## ordered KRbS<sub>0.5</sub>Se<sub>0.5</sub> in P4mm
r²SCAN results
effective mass of electrons: 0.33 m0

## ScInN2 in P2/m
LDA results
effective mass of electrons: 0.42 m0

## NaK<sub>2</sub>I<sub>3</sub> in P-3m1
r²SCAN results
effective mass of electrons: 0.32 m0

## InPOS3 in P1
LDA results
effective mass of electrons: 0.39 m0

## Na<sub>2</sub>AuH<sub>5</sub> in I4mm
r²SCAN results
effective mass of electrons: 0.45 m0

## Pb<sub>2</sub>F<sub>2</sub>ClBr in P4mm
WC results
effective mass of electrons: 0.42 m0

## ZnIn<sub>2</sub>SnP<sub>4</sub> in I-42m
LDA results
effective mass of electrons: 0.06 m0

## Mg<sub>2</sub>GeO<sub>4</sub> in Fddd
HSE results
effective mass of electrons: 0.35 m0

## LaGaSe<sub>2</sub> in Pmc2<sub>1</sub>
r²SCAN results
effective mass of electrons: 0.58 m0

## CaBeSi2N4 in I-4
GGA-PBEsol results
effective mass of electrons: 0.85 m0

## SiBiSe<sub>3</sub> in R-3
r2SCAN+rVV10 results
effective mass of electrons: 0.19 m0

## SnHf<sub>4</sub>O<sub>9</sub> in C2
optB86b-vdW results
effective mass of electrons: 1.76 m0

## Na<sub>2</sub>CdPbO<sub>4</sub> in I-42m
TASK results
effective mass of electrons: 0.48 m0

## ordered Cs<sub>0.5</sub>Rb<sub>1.5</sub>NaP in P3m1
r²SCAN results
effective mass of electrons: 0.18 m0

## CaCu2SiS4 in I-42m
GGA-PBEsol results
remark: doubtful: two programs disagree under PBEsol
effective mass of electrons: 0.60 m0

## ordered CuIn<sub>0.5</sub>Al<sub>0.5</sub>O<sub>2</sub> in C2/m
GGA-PBEsol results
effective mass of electrons: 0.52 m0

## ordered In<sub>0.25</sub>Al<sub>0.75</sub>As<sub>0.5</sub>Sb<sub>0.5</sub> in Cm
LDA results
effective mass of electrons: 0.13 m0

## NaBHfO<sub>4</sub> in I-4
r²SCAN results
effective mass of electrons: 0.58 m0

## FrPdH in Cmcm
BEEF-vdW results
effective mass of electrons: 0.54 m0

## ordered In<sub>0.5</sub>Al<sub>0.5</sub>Sb<sub>0.25</sub>As<sub>0.75</sub> in Cm
r²SCAN results
effective mass of electrons: 0.08 m0

## ordered Rb<sub>1.5</sub>K<sub>1.5</sub>TeF in Fmmm
r2SCAN+D3(BJ)-ATM results
effective mass of electrons: 0.29 m0

## PbGe<sub>3</sub>O<sub>8</sub> in R-3
r²SCAN results
effective mass of electrons: 0.16 m0

## ordered Hg<sub>0.5</sub>Zn<sub>0.5</sub>S<sub>0.5</sub>Te<sub>0.5</sub> in I2<sub>1</sub>2<sub>1</sub>2<sub>1</sub>
r2SCAN+SOC results
effective mass of electrons: 0.07 m0

## Mg<sub>3</sub>ZnCd<sub>2</sub>Cl<sub>6</sub> in C2/m
rVV10 results
remark: doubtful
effective mass of electrons: 0.49 m0